DFT results

compound	space group	system	method	remark	result
triclinic BiFeOTe2 (01-1) surface	P1	top layer Te, then Bi	DFT-r2SCAN	-	E_vac − E_F 4.60 eV
orthorhombic lead zirconate (011) surface	-	top layer O, then O and O, from the bulk band edges	DFT-HSE06	-	conduction band minimum below the vacuum level 2.73 eV
Cu2ZnSnSe4	I-42m	Cu on Zn's site, in the growth that favours it most	r2SCAN with HSE06 band edges	-	E_f(q = 0, E_F = E_VBM) 0.52 eV; E_f(q = -1, E_F = E_VBM) 0.56 eV
rhombohedral In2(CN2)3	R-3c	In_N center	r2SCAN with HSE06 band edges	-	number of unpaired electrons in the +4 charge state 0.00; number of unpaired electrons in the +2 charge state 0.00; number of unpaired electrons in the +1 charge state 1; number of unpaired electrons in the 0 charge state 0.00
α-quartz SiO2	P3221	B on Si's site next to interstitial Li	DFT-HSE06	-	association energy (Fermi level at the valence band maximum, isolated defects minus complex) -0.01 eV; association energy (Fermi level in the middle of the gap, isolated defects minus complex) 1.46 eV; association energy (neutral pair from neutral constituents, isolated defects minus complex) 7.00 eV
zircon-type hafnium silicate	-	B_Si–Ti_Hf	PBE0	-	association energy ((B_Si–Ti_Hf)^{0} from B_Si^{0} + Ti_Hf^{0}, isolated defects minus complex) 0.23 eV; association energy ((B_Si–Ti_Hf)^{-} from B_Si^{-} + Ti_Hf^{0}, isolated defects minus complex) 0.21 eV; association energy ((B_Si–Ti_Hf)^{2-} from B_Si^{-} + Ti_Hf^{-}, isolated defects minus complex) -0.33 eV; association energy ((B_Si–Ti_Hf)^{3-} from B_Si^{-} + Ti_Hf^{2-}, isolated defects minus complex) -0.43 eV
Al4TiO8	C2/m	(71-1) surface, ending in AlO2 (out of Al4TiO8) over Al3TiO6 (out of Al4TiO8) and Al4TiO8, from the bulk band edges	DFT-HSE06	-	ionization energy 8.57 eV
tetragonal SrNiSn3	I4mm	cobalt dissolved at low concentration	DFT-r2SCAN	it replaces Ni	solution enthalpy at the solid solubility limit 0.24 eV; ΔV -1.9 Å³ per solute atom
orthorhombic yttrium fluoride	Pnma	diffusion of interstitial P, q=-1	DFT-r2SCAN	-	migration energy along [0 1 0] 1.11 eV; upper bound to the energy barrier for migration in three dimensions 1.19 eV
fluorite calcium fluoride	-	V_Ca–V_Ca	DFT-HSE06	the host may rearrange around v_Ca–v_Ca(0); the host may rearrange around v_Ca(0)	association energy ((V_Ca–V_Ca)^{0} from V_Ca^{0} + V_Ca^{0}, isolated defects minus complex) 1.31 eV
Mg2CdS3	Fdd2	Cd vacancy	r2SCAN with HSE06 band edges	further charges may be stable	number of unpaired electrons in the +4 charge state 0.00; number of unpaired electrons in the +3 charge state 1; number of unpaired electrons in the +2 charge state 0.00; number of unpaired electrons in the -1 charge state 1; number of unpaired electrons in the -2 charge state 0.00
orthorhombic YPd2Ge (101) surface	Pnma	top layer Y, then Y and Pd2Ge	DFT-r2SCAN	-	outward displacement of the outermost Y atoms relative to the slab centre -0.21 Å